tetragonal SrFeNiAs2 (space group No. 119) by r²SCAN → electrons per atom (filled shells, Fe 3d) 6.8, band centre from the Fermi level (filled shells, Fe 3d) -2.84 eV, electrons per atom (filled shells, Ni 3d) 8.9, band centre from the Fermi level (filled shells, Ni 3d) -1.91 eV, electrons per atom (filled shells, As 4s) 1.7, band centre from the Fermi level (filled shells, As 4s) -11.63 eV